Computed values

* BaTaSe₃ (P6₃/mmc): r²SCAN+rVV10 volume-specific absorption cross-section σ_abs/V of a small sphere in H₂O (400–700 nm) 13 μm²/μm³, volume-specific absorption cross-section σ_abs/V of a small sphere in H₂O (700–1350 nm) 6.4 μm²/μm³
* ordered Na₀.₅Li₀.₅CuO₂ (Cm): r2SCAN VB1–VB2 splitting 0.59 eV